{"compound": "the aqueous oxidation of the Ge-H bond of GeH(SiH3)2-H (a cluster model of SiGe) by HO2⁻", "system": "3 further explicit waters, etchant at 1 mol/L, one-step oxidation", "method": "ωB97M-V/SMD//B3LYP-D4", "remark": "this method missed its lab check; probably too high, as this functional overestimates saddles with a long O-O bond", "Gibbs energy of the transition state relative to the separated reactants (Ge-O forms, H-O forms, Ge-H breaks, O-O breaks and H transfer, 25 °C) [kJ/mol]": 131.4}